First-principles data

1. 3C-silicon carbide, magnesium-for-silicon substitution (Mg(Si)), 3C polytype, charge 0, spin 1, about C3v symmetry, nucleus: Si with 4 C at 1.89 Å, 3.43 Å from the atom with the most spin, mean of 3 alike: HSE (remark: the isotropic part lacks core polarization) smallest-magnitude principal value of the ²⁹Si hyperfine tensor 1.62 MHz, ²⁹Si hyperfine parameter A2 (principal values ordered by magnitude) 1.99 MHz, ²⁹Si principal hyperfine coupling constant of largest magnitude 2.11 MHz
2. MgO(100) (clean surface), C atom (in C2H6Al; bonded to 3 H and Al; one of 2 alike) of the adsorbed product of the step AlMe3 → AlMe2* + Me*, coverage 0.71 per nm²: HSE06 ΔSCF on r²SCAN+rVV10 geometries (remark: not checked against measurements; the product may have lower forms) ΔBE(C 1s) vs. C bonded to 3 H and Al in AlMe3(g) -1.89 eV
3. C (Fd-3m), Mg on C's site next to a vacancy of C, in its lowest form at each charge: HSE (remark: the spin is unsure) ε(-/2-) − Ev 3.12 eV, pressure coefficient of ε(-1/-2) − EV 1 meV/GPa, shift per unit pressure of the (-1/-2) trap depth measured from the conduction band edge, EC − ET 4 meV/GPa
4. amorphous In-Ga-Zn oxide (In:Ga:Zn = 5:1:6), O atom (bonded to 2 In and 1 Zn; 3.71 Å from the defect) at an O vacancy (charge 0; the missing O was bonded to 1 In and 3 Zn; nearest metals In at 1.8 Å, Zn at 1.9 Å, Zn at 2.1 Å, Zn at 2.7 Å and Zn at 3.7 Å): HSE06 on r²SCAN geometries (remark: such values missed their lab check; a learned potential made the glass; the sign means little, as η is near 1) ¹⁷O quadrupolar coupling constant C_Q -4.92 MHz
5. (0001) face of low quartz (α-SiO₂), terminated by geminal silanols at 9.7 per nm², C atom (in C2H6Al; bonded to 3 H and Al; one of 2 alike) of the adsorbed product of the step O-H* + AlMe3 → O-AlMe2* + CH4, coverage 0.70 per nm²: r²SCAN ΔSCF on r²SCAN+rVV10 geometries (remark: its lab check passed, but had no case like this; the product may have lower forms) C 1s binding energy (referenced to the vacuum level of the adsorbate-free surface, calibrated to one measured line) 288.60 eV
6. aqueous-phase ligand substitution [Cu(H₂O)₆]²⁺ + C₅H₈NO₂⁻ → [Cu(C₅H₈NO₂)(H₂O)₃]⁺ + 3 H₂O, ligand, in any protonation state: L-prolinate: r²SCAN-D4/SMD//B3LYP-D4 with 12 explicit outer waters (remark: the same calculation in ωB97M-V/SMD missed its lab check; the method's mean absolute error on like measurements is 2.9 log units) log₁₀ K_bind (25 °C) 14.5
7. N₂O* → NO* + N* on Ir(111) precovered with 9.7 O/nm², 1.03 nm² cell: harmonic transition-state theory on RPBE//rev-vdW-DF2 (remark: the layer rearranges into a higher form than its reference, and a lower one may exist; the search may have missed a lower arrangement of the layer) log10 kb (s⁻¹ per site, unit coverages) at 300 °C 6.9, log10(reaction probability per collision from the gas) at 300 °C, site blocking by the layer ignored -20.3
8. amorphous 1:3:6 indium-gallium-zinc oxide, Zn atom (bonded to 4 O; 3.97 Å from the defect) at an O vacancy holding one H (charge -1; as H on metal; the missing O was bonded to 1 Ga and 3 Zn; nearest metals Zn at 1.5 Å, Ga at 1.7 Å, Zn at 2.0 Å, Zn at 2.3 Å and Ga at 3.4 Å): LAK on r²SCAN geometries (remark: such values missed their lab check; a learned potential made the glass; metals trap two of the electrons, and in HSE06 such forms are almost never as stable as charge +1) zinc-67 quadrupolar coupling C_Q 23.9 MHz
9. an extra S atom in amorphous MoN, mean over cells, no tunneling: PBEsol + harmonic transition-state theory on rescaled r²SCAN geometries and vibrations (remark: not checked against measurements; a most stable site has a host atom moved to another place, and a lower one may have been missed; an unconverged hop may be higher; leaves out a cell with no converged saddle; for H in metallic glasses such barriers are mostly above the measured ones; a learned potential made the glass; may be off by several orders of magnitude) log₁₀ D (D in m²/s) at 25 °C -66.9, log₁₀ D (D in m²/s) at 100 °C -54.9, log₁₀ D (D in m²/s) at 400 °C -33.6
10. polar orthorhombic (Pca21) ZrO2 with V on 6.25% of the cation sites and N on 3.12% of the anion sites, stress-free, one quasi-random Zr30V2O62N2 cell, single domain, axis 1 the long one and 3 along the polarization as counted from fluorite: DFT-LDA (remark: not checked against measurements; functionals disagree widely) piezo coefficient d33 -4.7 pm/V, d33,f with in-plane substrate clamping, along c -7.71 pm/V
11. the gas-phase ligand exchange Ga(C2H5)3 + SiH3N(CH3)2 → Ga(N(CH3)2)(C2H5)2 + SiH3CH2CH3: transition-state theory with Eckart tunneling on r²SCAN-D4//ωB97X-D3(BJ) (remark: not checked against measurements) log10 of the high-pressure-limit rate constant (cm³ molecule⁻¹ s⁻¹) at 100 °C -24.0, log10 of the high-pressure-limit rate constant (cm³ molecule⁻¹ s⁻¹) at 200 °C -22.5, log10 of the high-pressure-limit rate constant (cm³ molecule⁻¹ s⁻¹) at 300 °C -21.4, log10 of the high-pressure-limit rate constant (cm³ molecule⁻¹ s⁻¹) at 400 °C -20.7
12. amorphous 3:1:2 indium-gallium-zinc oxide, O atom (bonded to 1 In, 1 Ga and 2 Zn; 3.41 Å from the defect) at an O vacancy holding one H (charge -1; as H on metal; the missing O was bonded to 1 In and 2 Zn; nearest metals Zn at 1.8 Å, In at 1.9 Å, Zn at 1.9 Å, In at 3.1 Å and Ga at 3.5 Å): HSE06 on r²SCAN geometries (remark: such values missed their lab check; a learned potential made the glass; it may ionize in a larger cell; metals trap two of the electrons, and in HSE06 such forms are almost never as stable as charge +1; the sign means little, as η is near 1) ¹⁷O quadrupolar coupling constant C_Q -2.25 MHz
13. Mo₃Si (trimolybdenum silicide) (Pm-3n), vacancy-mediated tantalum diffusion, on Mo's site, paired with a vacancy of Mo, rich limits set by the pure elements or spontaneous vacancies, ignoring other compounds: RPBE on r²SCAN geometries (remark: the same calculation in r2SCAN missed its lab check; an upper bound; diffusion in real samples may be far faster) Mo-rich activation energy for diffusion via equilibrium vacancies 5.04 eV, Si-rich activation energy for diffusion via equilibrium vacancies 4.63 eV
14. reaction SiH2Cl2* → SiH2Cl* + Cl* on Si-terminated MnP-type RhSi(011) (axes b < a < c) precovered with 4.4 CH2CHCH2 per nm², 1.58 nm² cell: harmonic transition-state theory on r²SCAN+rVV10//rev-vdW-DF2 (remark: the same calculation in rev-vdW-DF2 missed its lab check on clean surfaces' barriers; the barrier may be too high, as the path starts above the reactants' lowest state; the layer rearranges into a higher form than its reference, and a lower one may exist) log10 of the forward rate constant in s⁻¹ at 200 °C -15.1, log10 of the forward rate constant in s⁻¹ at 300 °C -10.5, log10 of the forward rate constant in s⁻¹ at 400 °C -7.3, log10(reaction probability per collision from the gas) at 300 °C, site blocking by the layer ignored -23.2
15. amorphous In-Zn oxide (In:Zn = 2:1), O atom (of a hydroxyl; neighbours Zn at 2.02 Å (which has 4 O), Zn at 2.09 Å (4 O), In at 2.33 Å (6 O); H at 0.967 Å; 0.97 Å from the defect) at interstitial H (charge +1; as a hydroxyl; nearest metals Zn at 2.4 Å, Zn at 2.5 Å, Zn at 2.5 Å, In at 2.8 Å and Zn at 2.9 Å): r²SCAN (remark: not checked against measurements; a learned potential made the glass; without the cell's charged background, about 0.2 eV higher per unit of positive charge; with the core hole its sign may differ) initial-state oxygen 1s core-electron binding energy minus its mean value in the film without defects 1.11 eV, change in the atom's initial-state O 1s binding energy on introducing the defect 1.92 eV
16. amorphous In-Ga oxide (In:Ga = 2:1), In atom (bonded to 6 O; to 7 O without the defect; 2.47 Å from the defect) at an O vacancy (charge +2; the missing O was bonded to 4 In; nearest metals In at 2.2 Å, In at 2.3 Å, In at 2.3 Å, In at 2.5 Å and In at 3.6 Å): r²SCAN (remark: such values missed their lab check, which had only other elements; a learned potential made the glass) indium-115 quadrupolar coupling C_Q -160 MHz, EFG asymmetry parameter η 0.47
17. Sb impurity in the Σ5 (001) twist GB of bcc Mo, one solute atom per 0.99 nm²: RPBE (remark: only its sign in r2SCAN was checked against measurements) Rice-Wang embrittlement energy per solute atom, signed negative for embrittlers and positive for cohesion enhancers, solute at its lowest-energy site on either fracture surface -2.70 eV
18. wurtzite AlN (P63mc), Mg on Al's site next to a vacancy of Al, charge -1, spin 3/2, about Cs symmetry, nucleus: Mg with 4 N at 2.00 to 2.03 Å, part of the defect, 2.02 Å from the atom with the most spin: r²SCAN on HSE06 geometries (remark: the isotropic part lacks core polarization) isotropic part of the ²⁵Mg hyperfine tensor 1.02 MHz, ²⁵Mg axial hyperfine parameter b (A∥ = a + 2b) -0.14 MHz
19. [Sr(H₃SiO₄)(OH)(H₂O)₆](aq), distorted dodecahedral, singlet, ligand bound by 1 OH, protonated at O ×2 and coordinated O; ligand, in any protonation state: silicate: ωB97M-V/SMD//B3LYP-D4 with no outer waters Wiberg bond order from Sr to the ligand's OH 0.04, Sr–OH Wiberg bond index 0.06, largest Sr–O(water) Wiberg bond index 0.06
20. wurtzite GaN alloyed with Li and Ta at 8.33% and 8.33% of the cation sites, respectively, stress-free, one quasi-random Ga40Li4Ta4N48 cell, uniform polarization reversal through the layered hexagonal structure: HSE06 on r²SCAN+rVV10 geometries calculated bandgap energy (at the transition state) 2.27 eV
21. interstitial O near the interface of Si4O5N2 on Si(001), 5.4 Å into the Si from interface 1, bonded to 2 Si at charge 0: HISS (remark: one site in one model; shallow levels aren't counted) thermodynamically stable charge state across the entire band gap of Si 0.00 e
22. clean Rh(111) single-crystal surface, ordered monolayer of the carboxylic acid C7H6O2 (R-COOH → RCOO* + ½ H2, R = phenyl), 4.02 molecules per nm², 2 per cell: BEEF-vdW on rev-vdW-DF2 geometries (remark: not checked against measurements) average reaction energy per adsorbate (uncoated surface and gas as reference, negative = favourable) -0.90 eV, substrate work function before coating 5.36 eV
23. amorphous InGaZnO₄ with an amorphous SiO₂ overlayer, Si atom (bonded to 3 O at 1.58 to 1.69 Å and 1 F at 1.61 Å; bonded to the added F; 0.3 Å into the amorphous SiO2 from the interface) at an O vacancy with added H and F (charge +2; 0.3 Å into the amorphous InGaZnO4 from the interface) in a stack: PBEsol ΔSCF on HSE06 geometries (remark: atoms' shifts narrowly missed their lab check; one small model of the interface; includes a wider rearrangement of the stack; the frozen core made Si's shifts 12% too large in test molecules) Si 2p chemical shift from the average binding energy in the bulk-like region of the amorphous SiO₂ in the absence of the defect 0.78 eV, initial-state Si 2p CLS vs. the mean line of the defect-free a-SiO₂ interior 1.08 eV, core-hole screening part of the silicon 2p XPS peak shift from the mean position inside the defect-free amorphous SiO₂ layer -0.30 eV
24. cobalt diffusion along the (10-12)[1-210] symmetric tilt grain boundary in hexagonal close-packed ruthenium: RPBE (remark: the same calculation in r2SCAN missed its lab check) Q ∥ [1-210] (incl. any defect formation) 3.64 eV, Q ∥ [10-1-1] (incl. any defect formation) 3.87 eV